| crystal | space group | system | method | remark | result |
|---|---|---|---|---|---|
| RuAl(110) with 1.0 F per nm² on its terrace | - | etch step *Ru + *F → RuF(g) (the Ru is an adatom, and takes F from the terrace), periodic surface cell, 1.00 nm² in area | rev-vdW-DF2//r2SCAN+rVV10 | not checked against measurements; its electronic state is in doubt; r2SCAN+rVV10's magnetism here may be an artefact | activation energy barrier 0.17 eV; activation energy of the reverse reaction, measured from the adsorbed products 0.50 eV |
| Br-adsorbed Ir(100) (θ = 10.2 Br/nm², initially adsorbate-free surface) | - | reaction HBr(g) → Br(surface) + 1/2 H2(g), periodic surface cell, 1.18 nm² in area | r2SCAN+rVV10 | this method missed its lab check | average ΔE of reaction over the coverage range from zero to the present coverage -1.13 eV |
| SiO2 on a 4H-SiC(11-20) substrate | - | O atom (bonded to 2 Si at 1.63 Å with an angle of 131°; 2.2 Å from the defect's centre; 0.8 Å into the 4H-SiC from the interface) at a Si vacancy (charge -1; spin moment 1 μB; 2.2 Å into the 4H-SiC from the interface) in a stack | r2SCAN ΔSCF on HSE06 geometries | atoms' shifts narrowly missed their lab check; one small model of the interface; the mean of any spin-split line; includes a wider rearrangement of the stack; atoms move off their sites; includes this model's interface dipole | O 1s XPS peak shift toward higher binding energy from the average position inside the amorphous SiO2 before the defect is introduced -1.38 eV |
| substitutional hydrogen on an oxygen site, H_O, in amorphous indium tin zinc oxide (In:Sn:Zn = 1:1:1) | - | EF at the conduction band edge, referenced to half the total energies of O2 and H2 | HISS | a learned potential made the glass; not checked against measurements; some of its traps are shallow in r2SCAN, and may ionise in a larger cell; at some sites another trap is over 1 eV lower | standard deviation of the formation energy over sites, charge state -1 0.97 eV |
| amorphous ternary oxide containing indium and gallium in a mole ratio of 2 to 1 | - | In atom (bonded to 5 O; 2.76 Å from the defect) at interstitial H (charge -1; as a hydroxyl; nearest metals In at 2.8 Å, In at 2.8 Å, In at 3.0 Å, In at 3.0 Å and In at 3.2 Å) | r²SCAN | not checked against measurements; a learned potential made the glass; metals trap two of the electrons, and in HSE06 such forms are almost never as stable as charge +1; includes a lasting rearrangement of the glass; without the cell's charged background, about 0.2 eV higher per unit of positive charge; with the core hole its sign may differ | initial-state In 1s core-level shift (CLS) from the mean In binding energy in the defect-free film -0.01 eV; change in the atom's initial-state In 1s binding energy on introducing the defect -0.05 eV |
| zincblende indium(III) phosphide | F-43m | H–P defect pair (H_i–P_In), charge +1, C3v symmetry, local vibrational mode: the highest of 9 found about its light atoms, mainly a stretch of P-H | HSE06 at r2SCAN's lattice | further local modes may be missing | harmonic wavenumber for a supercell of 64 lattice sites with single-k-point sampling 2335 1/cm |
| gas-phase dissociative ionization e⁻ + GeH3(OtBu) → GeH2(OtBu)⁺ + H + 2 e⁻ | - | - | CCSD(T)//ωB97X-D3(BJ) | not checked against measurements | reaction threshold energy from thermochemistry at 0 K 10.47 eV |
| interfacial Pd at coincident Cu(111)/w-AlN(0001) (Al-terminated) | - | 0.72 nm² of interface per solute atom, surface cell ratio 13:9, relative rotation 13.9°, residual AlN strain -2.2% / -2.2% | r²SCAN | not checked against measurements; an idealized interface, with no sites tried inside the AlN; the conductor would break within itself first | solute segregation energy to the free Cu fracture surface relative to a substitutional site in bulk Cu (negative if bound) -0.19 eV |
| diamond-cubic germanium | Fd-3m | C–Bi defect pair (C_Ge–Bi_Ge), at the measured lattice, charge -1, C3v symmetry, atom: the defect's C, with 3 Ge and 1 Bi as neighbours | r²SCAN | the structure may be metastable in r2SCAN; may depend on the cell's size and k-points | ωE (stiffest axis, all other atoms clamped) 566 1/cm; Einstein-oscillator wavenumber ν̃_E for one atom vibrating along its second-stiffest axis in an otherwise rigid lattice 566 1/cm; lowest vibrational wavenumber from the single-atom partial Hessian (all other atoms frozen) 243 1/cm |
| beta-Ga2O3 (010) (clean surface) | - | surface Ga atom (bonded to 3 O, and to N of the adsorbate; level with the adsorbate-free surface's top heavy atom; Ga-O 1.82 to 1.95 Å, Ga-adsorbate N 2.01 Å) beside reacted SiMe2(NMe2)2 (split into C4H12NSi (on Ga and O) and C2H6N (on Ga)), 0.73 nm⁻² coverage | HSE06 ΔSCF on r2SCAN+rVV10 geometries | its lab check passed, but had no case like this; the surface is metastable, as it has a lower form; other products may be lower | Ga 2p3/2 binding energy shift relative to the substrate peak 0.68 eV |
| low-cristobalite SiO2(101) (single-silanol coverage: 4.9 nm⁻²) | - | band of the Si-O stretch of OH bonded to Si (one mode per cell) at the reacting site after the step O-H* + Ru(EtCp)(dmpd) → O-Ru(EtCp)* + Hdmpd (dmpd = 2,4-dimethylpentadienyl), computational cell 1.6 nm² in area | r2SCAN+rVV10 | not checked against measurements; the product may have lower forms | out-of-plane IR intensity per cell 55 km/mol |
| NH3(ads) → NH2(ads) + H(ads) on acetylacetonate-covered Mo(321) (1.8 ligands/nm²) | - | 1.67 nm² cell, acac: acetylacetonate | RPBE//rev-vdW-DF2 | the layer has a lower arrangement that the search missed; the clean surface's cell may differ in width | difference in gas-referenced transition-state energy between the covered and clean surfaces (covered − clean) 0.18 eV |
| PZT 50/50 | R3m | substitutional Pd impurity at the Ti site | DD-RSH-CAM | - | distance between Pd and its nearest neighbor O in the 0 charge state 1.98 Å; off-center distance of the Pd dopant, charge state 0 0.17 Å; distance between Pd and its nearest neighbor O in the -2 charge state 2.15 Å; off-center distance of the Pd dopant, charge state -2 0.07 Å; distance between Pd and its nearest neighbor O in the -3 charge state 2.02 Å; off-center distance of the Pd dopant, charge state -3 1.01 Å |
| isolated slab with 6 metal-atom layers built from bulk ferroelectric Pca21 ZrO2 in the (101) orientation | - | P ∥ c, 3 H2O(ads) per face and 1 H⁺ transferred (+ face → − face) per 37 Å² cell | HSE06 on r2SCAN+rVV10 geometries | not checked against measurements; the bare film is only metastable; sensitive to the arrangement of H | ionisation energy change ΔIE from the bare film (bulk band-edge reference, two-face average) -0.96 eV |
| HZO | Cmmm | substitutional Li impurity at the Zr site, atoms exchanged with reservoirs of the pure elements | r2SCAN with HSE06 band edges | not checked against measurements | defect formation energy at mid-gap 6.76 eV; favored charge state for the Fermi level at the gap center -3 e |
| ruthenium monosilicide | Pm-3m | one He atom captured by the Si monovacancy, He coordinated by 8 Ru and 6 Si | RPBE on rescaled r2SCAN geometries | not checked against measurements | vacancy trapping energy of interstitial helium neglecting zero-point energy (positive when trapping is favorable) 4.36 eV; Eb(He–vacancy) for interstitial He (positive = bound, incl. r²SCAN ZPE) 4.40 eV |
| AlMe2(OiPr) adsorbed on fluorinated bixbyite In2O3(111), with 3.4 bridging F per nm² | - | adsorbed as the whole molecule, 0.56 per square nanometre | r2SCAN+rVV10 | at best metastable, as a reacted form is lower in r2SCAN+rVV10 | total Bader charge summed over the adsorbate atoms, net of nuclear charge 0.14 e; vacuum-level change caused by the adsorbate -0.15 eV |
| titanium disilicide | Cmcm | vacancy-assisted Ag migration, Si-site substitution plus Si vacancy, a < c < b cell convention | RPBE on r2SCAN geometries | not checked against measurements; activation energies built on it missed their lab check | migration barrier Em (∥ [100]) 0.69 eV; upper bound on Em for in-plane migration in (010) 0.72 eV; upper limit on the migration energy for diffusion in all three dimensions 2.10 eV; energy of the highest solute–vacancy exchange transition state above the lowest-energy solute–vacancy pair 0.65 eV |
| tantalum disilicide | P6222 | substrate-free layer, 1.13 nm thick, parallel to the (10-11) plane, 29 atomic planes, both surfaces truncated at the Si plane 0.67 Å above the next Si plane, current in the [11-2-3] direction at 300 K | r²SCAN | not checked against measurements | ballistic electrical conductance per unit width with a rigid -0.2 eV shift of the Fermi level 4.07 G₀/nm; ballistic electrical conductance per unit width with a rigid -0.1 eV shift of the Fermi level 3.86 G₀/nm; ballistic electrical conductance per unit width with a rigid +0.1 eV shift of the Fermi level 3.25 G₀/nm; ballistic electrical conductance per unit width with a rigid +0.2 eV shift of the Fermi level 2.53 G₀/nm |
| N loss from adsorbed MoN(CO)2 to give Mo(CO)2* and N* on β-Mo2N(001) with Mo/N termination | - | - | harmonic transition-state theory on rev-vdW-DF2 | this method missed its lab check on barriers; the surface itself rearranges | log10 of the backward rate constant in site⁻¹ s⁻¹ at 300 °C and unit coverages 1.5 |
| the gas-phase ligand exchange Ru(MeCp)2 + AlCl3 → Ru(MeCp)Cl + Al(MeCp)Cl2 | - | - | ωB97M-V//ωB97X-D3(BJ) | not checked against measurements | 298 K enthalpy of the transition structure for elementary step 1 of 2 on the singlet PES relative to infinitely separated reactants 48.2 kJ mol⁻¹ |
| gaseous ZnEt(NEtMe) | - | name: ethyl(ethylmethylamido)zinc | binary-encounter-Bethe (BEB) theory on G0W0 levels//ωB97X-D3(BJ) | not checked against measurements | Maxwellian-averaged ionization rate coefficient at an electron temperature of 2 eV 7.4e-16 m³/s; Maxwellian-averaged ionization rate coefficient at an electron temperature of 3 eV 4.9e-15 m³/s; Maxwellian-averaged ionization rate coefficient at an electron temperature of 5 eV 2.9e-14 m³/s; Maxwellian-averaged ionization rate coefficient at an electron temperature of 10 eV 1.4e-13 m³/s |
| lanthanum impurity at the CSL Σ3 (111)[1-10] symmetric tilt boundary in face-centred cubic copper | - | one solute per 0.66 nm² of boundary area | PBEsol | the same calculation in r2SCAN missed its lab check | solute binding energy at the most stable site relative to a substitutional site in bulk Cu, negative if bound 0.13 eV |
| MFM capacitor of tetragonal (P4mm) PbZr0.5Ti0.5O3 (001) with its Co-terminated CoAl(001) top and bottom electrodes shorted | - | 16 cation planes thick, ending in (Zr,Ti)O2 below and PbO above, ordered alloy, CsCl-type CoAl strained to fit the film, abrupt single-domain model, polarized away from the top interface | HSE06 band edges on the r2SCAN+rVV10 line-up | this method missed its lab check; sensitive to spin; a band edge is near the Fermi level in r2SCAN+rVV10, so carriers may spill into the film | electron SBH at the interface on the tail side of the polarization vector 1.74 eV; φBn at the interface where P points from the film into the electrode 0.41 eV; p-type Schottky barrier with polarisation pointing away from the interface 1.81 eV; EF − EV at the interface that the polarisation points towards 3.14 eV |